DFT results

[LAK on r2SCAN geometries] InGaZnO₄ in a low-density amorphous state at 5.53 g/cm³, Zn atom (bonded to 4 O at 1.92 to 2.03 Å), quenched structure 8, no defects (remark: such values missed their lab check; a learned potential made the glass): quadrupole coupling C_Q of ⁶⁷Zn = 9.4 MHz
[LAK on r2SCAN geometries] amorphous In-Ga-Zn-O (In:Ga:Zn = 1:1:4), Zn atom (bonded to 5 O; to 4 O without the defect; 3.64 Å from the defect) at an O vacancy (charge +2; the missing O was bonded to 1 In and 3 Zn; nearest metals In at 1.6 Å, Zn at 2.5 Å, Zn at 2.5 Å, Zn at 2.7 Å and Ga at 3.0 Å) (remark: such values missed their lab check; a learned potential made the glass; the sign means little, as η is near 1): quadrupole coupling C_Q of ⁶⁷Zn = 18.9 MHz
[HSE06 on r2SCAN geometries] In-Zn-O in the amorphous phase (In:Zn at. ratio 1:3), Zn atom (bonded to 4 O at 1.93 to 2.07 Å), quenched structure 1, no defects (remark: such values missed their lab check; a learned potential made the glass): quadrupole coupling C_Q of ⁶⁷Zn = 12.6 MHz